First-principles data

* Sn3C2Ge (P3m1): AM05 (remark: doubtful: it includes the strain energy of another functional's geometry) formation energy 0.80 eV per atom
* BaAl2TiO6 (P4/mmm): r²SCAN formation energy -2.81 eV per atom
* SbO2 (P42/mnm): MACE-MPA-0 (machine-learned potential) formation energy -1.40 eV per atom; vs measured: Sb2O4 (phase not stated): formation enthalpy -907.5 kJ/mol (298 K)
* ordered Mg0.25Zn0.75O (Cm, monoclinic): GGA-PBEsol formation energy -1.78 eV per atom